Simulation summary

gaseous BH2(NCO), name: (isocyanato)borane by r²SCAN-D4//ωB97X-D3(BJ) (remark: not checked against measurements) -> vertical ionization energy 10.66 eV, adiabatic ionization energy 10.28 eV, adiabatic electron affinity 0.46 eV, anion vertical detachment energy 0.54 eV
reaction RhCp(CO)2(g) + 5 NH3(g) → Rh(s) + 5 HCN(g) + 2 CO(g) + 15/2 H2(g) by optB88-vdW//rev-vdW-DF2 (remark: this method missed its lab check, putting depositions too far uphill) -> electronic reaction energy 10.78 eV, reaction free energy with each gas at 1 bar (200 °C) 3.47 eV, reaction free energy with each gas at 1 bar (300 °C) 2.33 eV, reaction free energy with each gas at 1 bar (400 °C) 1.18 eV
Ru in P6_3/mmc, hexagonal, hop of a single Hf impurity into an adjacent Ru vacancy, 2.7 Å hop along (1, 1, 0) in fractional coordinates by r2SCAN (remark: not checked against measurements) -> energy barrier 1.08 eV
Si(100)-(2×1), with one I on each dimer atom, etch step (*Si)2(*SiI)SiI + I(g) → (*Si)2SiI2 + *SiI• (I• breaking the Si-Si dimer bond), 1.18 nm² cell by HSE06-D3(BJ)//r²SCAN+rVV10 (remark: not checked against measurements; includes the strain of a crowded layer; without the halogen atom's spin-orbit coupling) -> adsorption energy before reaction (negative if bound) -0.58 eV
Al vacancy on the Ca-terminated (311) surface of C15 Al2Ca, most stable termination, unreconstructed by RPBE (remark: not checked against measurements; this ideal face wouldn't be stable in equilibrium) -> effective formation energy (against the bulk, stoichiometric crystal at 300 °C) 0.20 eV
gaseous [ZnMeF]2 by PBE0-D3(BJ) -> dipole moment 0.00 D, HOMO energy -7.98 eV, computed HOMO-LUMO gap 7.11 eV, zero-point energy 199.0 kJ/mol, standard entropy at 298 K 436 J/(mol K), harmonic wavenumber of the strongest infrared band 446 cm-1
Cu in Fm-3m, cubic, kink in the close-packed type-B ledge, whose riser is a triangular microfacet, on the (111) surface, kinked (17 19 9) surface without reconstruction, kink separation 11.4 Å, terraces of width 7.3 Å, 8-coordinate copper atom counting bonds up to 3.03 Å by PBEsol -> outward displacement from the bulk site (normal to the vicinal surface) -0.08 Å, mean change in its bond lengths from the bulk -1.1 %, centre of its occupied d states (relative to the Fermi level) -2.51 eV
amorphous In-Zn mixed oxide with a molar In-to-Zn ratio of 1:5, In atom (bonded to 5 O; 3.13 Å from the defect) at interstitial H (charge +1; as a hydroxyl; nearest metals Zn at 2.4 Å, Zn at 2.4 Å, Zn at 2.6 Å, Zn at 2.7 Å and Zn at 2.7 Å) by r2SCAN (remark: such values missed their lab check, which had only other elements; a learned potential made the glass) -> quadrupole coupling C_Q of ¹¹⁵In 170 MHz, field-gradient asymmetry η 0.28
H⁺ dissociation from aqueous [WOF4(OH)]⁻ to form [WO2F4]²⁻ by PBE0-D3(BJ)/SMD//B3LYP-D4 with no outer waters and a literature proton hydration energy (remark: the same calculation in ωB97M-V/SMD missed its lab check; the method's mean absolute error on like measurements is 4.1 log units) -> pKa at 25 °C 4.0
amorphous 4:2:3 indium-gallium-zinc oxide, In atom (bonded to 5 O; 3.80 Å from the defect) at an O vacancy (charge +2; the missing O was bonded to 1 In, 1 Ga and 2 Zn; nearest metals Zn at 2.1 Å, In at 2.5 Å, Ga at 2.6 Å, Zn at 2.7 Å and Zn at 3.5 Å) by r2SCAN (remark: such values missed their lab check, which had only other elements; a learned potential made the glass; includes a lasting rearrangement of the glass) -> quadrupole coupling C_Q of ¹¹⁵In -288 MHz, field-gradient asymmetry η 0.66
quartz (SiO2) in P3_221, trigonal, interstitial iridium atom, ground-state structure at each charge state q by DD-r²SCAN (remark: not checked against measurements) -> transition level above valence band (+2/+1) 4.08 eV, pressure coefficient of the transition level's height above the valence band (+2/+1) 70 meV/GPa, pressure coefficient of the transition level's depth below the conduction band (+2/+1) 59 meV/GPa
perovskite modification of NdAlO3, Pnma symmetry, zero-stress reference cell, pseudo-cubic basis c ≥ b ≥ a, single domain, fixed-cell response at 0 K by PBEsol (remark: not checked against measurements; functionals give different space groups) -> permittivity between fields of ±1 MV/cm (along c) 23.0, polarization induced by 1 MV/cm (along c) 1.95 μC/cm², energy density stored at 1 MV/cm (along c) 0.97 J/cm³
polar o-HfO2 with 6.25% of the cations replaced by Nd and 1.56% of the O sites left vacant as compensation, (001) film, -2% epitaxial strain, one Hf30Nd2O63 SQS supercell by r²SCAN+rVV10 -> effective coordination number of Nd 6.4, mean bond length of Nd 2.331 Å, effective coordination number of Hf 6.7, mean bond length of Hf 2.114 Å, effective coordination number of O 3.4, mean bond length of O 2.118 Å
YAG (Y3Al5O12), nitrogen at the oxygen position by HSE06 (remark: the host's gap may be too narrow; not checked against measurements) -> transition level above valence band (+4/+2) 1.62 eV, transition level below conduction band (+4/+2) 4.67 eV, transition level above valence band (+2/0) 1.67 eV, transition level below conduction band (+2/0) 4.62 eV, transition level above valence band (0/-1) 2.74 eV, transition level below conduction band (0/-1) 3.56 eV
CHCN adsorbed on Al-terminated RuAl(100) by optB88-vdW//rev-vdW-DF2 (remark: the same calculation in rev-vdW-DF2 missed its lab check) -> formation energy (against CH4(g), NH3(g) and H2(g)) 2.57 eV
(O2)_i in amorphous In–Ga–Zn–O (In:Ga:Zn = 4:1:1), next to a void, where at charge 0 it settles as triplet-state O2, both O atoms lacking metal bonds, Fermi level at the bottom of the conduction band, O2 gas as the reference state by HISS (remark: a learned potential made the glass; not checked against measurements, and a related check on crystals missed; without dispersion; one site in one model) -> formation energy (charge 0) 1.18 eV, formation energy (charge -1) -0.28 eV, formation energy (charge -2) -1.50 eV